DFT results

Compound, Space group, Method, Average DOS within approximately ±0.2 eV of the Fermi level [states/eV per atom]
Ru5Cu3, "P-6m2, no. 187", SCAN, 0.680